DFT results

HSE06-D3//r2SCAN+rVV10 predicts that InMe3 adsorbed on amorphous SiO2 with 2.1 OSiMe3 and 2.1 OH per nm² (molecular adsorption, coverage 0.69 nm⁻²) (remark: not checked against measurements; distant slab atoms move, so it may depend on the cell's size; one small patch, and a learned potential made the glass; the surface is metastable, as it has a lower form) has an adsorption energy (negative if bound) of -0.87 eV.
r2SCAN+rVV10//rev-vdW-DF2 predicts that MoO2F2 adsorbed on Mo(110) precovered with 23.2 B per nm² (1.12 nm² cell) (remark: the same calculation in rev-vdW-DF2 missed its lab check on clean surfaces) has an adsorption energy E_ads (negative = bound) of -0.47 eV.
rev-vdW-DF2//r2SCAN+rVV10 predicts that acetylacetone (enol) adsorbed on chlorinated monoclinic HfO2(-111), with 2.3 terminal Cl and 6.9 bridging Cl per nm² (molecular adsorption, coverage 0.76 nm⁻²) (remark: not checked against measurements) has an adsorption energy (negative if bound) of -0.48 eV.
RPBE//rev-vdW-DF2 gives NHNH on the (0001) surface of ruthenium precovered with 9.8 fluorine atoms per nm² (1.02 nm² of surface per periodic cell) (remark: the same calculation in rev-vdW-DF2 missed its lab check on clean surfaces) an adsorption energy E_ads (negative = bound) of -1.24 eV and an adsorption energy difference from the bare surface (positive if weaker) of 0.40 eV.
ωB97M-V//r2SCAN+rVV10 gives HfF4 adsorbed on Si(100)-(2×1), with one H on each dimer atom (coverage 0.85 per nm², intact) (remark: not checked against measurements) an adsorption energy (negative if bound) of -0.61 eV.
rev-vdW-DF2//r2SCAN+rVV10 predicts that trisilylamine adsorbed on bare α-Al2O3(0001) (molecular adsorption, coverage 0.73 nm⁻²) (remark: not checked against measurements; at best metastable, as a reacted form is lower in r2SCAN+rVV10) has an adsorption energy (negative if bound) of -1.87 eV.
r2SCAN+rVV10//rev-vdW-DF2 gives CH3CH2CH3 adsorbed on the Al-terminated Al3Ta(110) surface (remark: the same calculation in rev-vdW-DF2 missed its lab check) an adsorption energy E_ads (negative = bound) of -0.28 eV and an energy of formation from CH4(g) and H2(g) of 1.22 eV.